Computed values

At the r2SCAN+rVV10 level, a free-standing (001) film of 6 cation layers cut from antipolar orthorhombic (Pbca) Hf0.5Zr0.5O2 (indexed on a 10.0 × 5.2 × 5.1 Å cell, Hf and Zr in alternate planes, bare, doped with 1 Ge for Hf per 53 Å² cell, dopants in the middle layers) (remark: not checked against measurements) shows an average effective coordination number of Ge of 5.7, a mean Ge–ligand bond length of 1.934 angstrom, an average Bader charge of Ge of 2.48 e and a mean per-bond change in bond vector at large distances from the dopants of 0.04 angstrom.